A Re-for-Al substitution (ReAl) in Ru₂Al₃ [I4/mmm, #139] (most favorable crystallographically distinct site, rich conditions limited only by the pure elements or spontaneous vacancies, no other intermetallics or compounds included) was studied in RPBE on r2SCAN geometries (remark: not checked against measurements), where its heat of solution of bulk rhenium at the Ru-rich limit equals 0.61 eV and its heat of solution of bulk rhenium at the Al-rich limit equals 1.73 eV.
Within r2SCAN meta-GGA, an In-for-C substitution (InC) in molybdenum monocarbide (MoC) [P-6m2, #187] (remark: not checked against measurements) is found to have a heat of solution of indium (references: bulk In, diamond-phase carbon) of 9.35 eV.
Within r2SCAN meta-GGA, a Cd-for-Ti substitution (CdTi) in titanium disilicide (TiSi₂) [Cmcm, #63] (remark: not checked against measurements) is found to have a defect formation energy of dissolved Cd, chemical potentials fixed by bulk Cd and bulk Ti of 5.43 eV.
A gold dopant on a nitrogen site in hexagonal NbN [P-6m2] (rich limits set by the pure elements or spontaneous vacancies, ignoring other compounds) was studied in r2SCAN meta-GGA (remark: not checked against measurements), where its heat of solution of bulk gold at the Nb-rich limit equals 8.50 eV and its heat of solution of bulk gold at the N-rich limit equals 11.16 eV.
Within r2SCAN+rVV10 on rescaled r2SCAN geometries, C trapped at a vacancy in osmium (Os) [P6₃/mmc, #194] (C coordinated by 5 Os, vacancy formation energy included, C referenced to diamond) (remark: not checked against measurements) is found to have a solution energy E_sol excluding zero-point energy of 4.83 eV.
Within r2SCAN meta-GGA, a Cr-for-Mo substitution (CrMo) in Mo₃Al [Pm-3n, #223] (rich limits from the elemental reference phases or the onset of spontaneous vacancy formation, neglecting secondary compound phases) (remark: not checked against measurements) is found to have a heat of solution of bulk chromium at the Mo-rich limit of 0.75 eV and a heat of solution of bulk chromium at the Al-rich limit of 0.41 eV.
The Ge interstitial (Geᵢ) in zirconium carbide (ZrC) [Fm-3m, #225] was studied in PBEsol on r2SCAN geometries (remark: not checked against measurements; it pushes an atom of C off its site), where its solution energy of Ge relative to bulk Ge equals 5.25 eV.
Ag on Pt's site in PtAl2 [Fm-3m] was studied in r2SCAN meta-GGA (remark: not checked against measurements), where its defect formation energy of dissolved Ag, chemical potentials fixed by bulk Ag and bulk Pt equals 2.79 eV.
Within HSE06 on r2SCAN geometries, a single interstitial Co atom in a-ZnSnO₃ (q = +2, midgap Fermi level, mean over the most stable site in each supercell) (remark: not checked against measurements; a learned potential made the glass; charge or spin leaves the guest in some cells; an electronic state is unsure; this method may prefer other sites) is found to have a formation energy with μ_Co set to the energy of an isolated Co atom of -6.06 eV.
Sc on Ta's site in TaSi2 [P6222] was studied in PBEsol on r2SCAN geometries (remark: not checked against measurements), where its defect formation energy of dissolved Sc, chemical potentials fixed by bulk Sc and bulk Ta equals 0.09 eV.
Ca on Zr's site in ZrB2 [P6/mmm] was studied in RPBE on r2SCAN geometries (remark: not checked against measurements; may not be converged with the cell's size), where its defect formation energy of dissolved Ca, chemical potentials fixed by bulk Ca and bulk Zr equals 2.73 eV.
A Be-for-Ti substitution (BeTi) in TiAlN₂ [I4₁/amd, #141] (chemically ordered alloy) was studied in PBEsol on r2SCAN geometries (remark: not checked against measurements), where its defect formation energy of dissolved Be, chemical potentials fixed by bulk Be and bulk Ti equals 2.20 eV.